DFT results

Formula & Space group & System & Functional & Ionization energy [eV] \\
\hline
Ca$_2$ZrSi$_4$O$_{12}$ (001) & P2$_1$/m & outermost layer O, subsurface 2 O, from the bulk band edges & r²SCAN & 7.07 \\